Simulation summary

* cubic FeI3 (Fd-3m, #227): r²SCAN+U+rVV10, by a search for non-collinear orders M_tot (noncollinear) 0.00 μB per formula unit